Task: estimate the LDA result for substitutional antimony on the nickel site in V$_{3}$Ni (space group #223) (substituted fraction x = 1/8).
Answer: density of states within about 0.4 eV of the Fermi level 1.309 states/eV per atom